Simulation summary

With ωB97X-D3(BJ), we obtain for gaseous HfCp2Me⁻ (singlet, anion of: bis(cyclopentadienyl)(methyl)hafnium) (remark: more diffuse functions might bind the anion more) a smallest hafnium–carbon internuclear separation (central atom to ligand) of 2.328 Å, a maximum centre-to-ligand Hf–C distance of 2.550 Å, an angle subtended at Hf by C and the cyclopentadienyl ring centre of 110 ° and an angle subtended at Hf by the centres of the cyclopentadienyl rings of 140 °.